Simulation summary

Calculations on a C atom (bonded to 3 F and C; one of 2 alike) of intact adsorbed hexafluoroacetylacetone (enol) on fluorinated ZnO(10-10) surface of wurtzite, 11.9 F per nm² (coverage 0.75 per nm²) with r²SCAN on r²SCAN+rVV10 geometries (remark: the surface is metastable, as it has a lower form; at best metastable, as a reacted form is lower; a bond of the surface opens) yield a C Bader charge (ground state) of 1.90 e, a QTAIM charge of C in the presence of the core hole, including the hole's charge of 0.92 e, an adsorbate Bader electron gain in the core-hole state (overstates charge transfer) of 0.09 and a max–min spread in initial-state C 1s chemical shifts among like atoms of 0.07 eV.
With r²SCAN on r²SCAN+rVV10 geometries, we obtain for a C atom (in C12H30N4W; bonded to 3 H and C; 4.7 Å above the adsorbate-free surface's top heavy atom; one of 3 alike) of reacted W(NtBu)2(NMe2)2 (turned into C12H31N4OW (with OH from the slab, on Hf and O)) on hydroxylated m-HfO2(-111) slab with 2.3 singly coordinated and 2.3 bridge-bonded OH groups per nm² of surface (coverage 0.57 per nm²) (remark: other products may be lower) a C Bader charge (ground state) of 0.00 e, a QTAIM charge of C in the presence of the core hole, including the hole's charge of -1.09 e, an adsorbate Bader electron gain in the core-hole state (overstates charge transfer) of 0.16 and a max–min spread in initial-state C 1s chemical shifts among like atoms of 0.11 eV.